Simulation summary

With r2SCAN meta-GGA, we obtain for Na at the Ta position in orthorhombic tantalum pentoxide (Ta₂O₅) (space group Cmmm, orthorhombic) (1 out of 8) a substitution energy of 12.62 eV.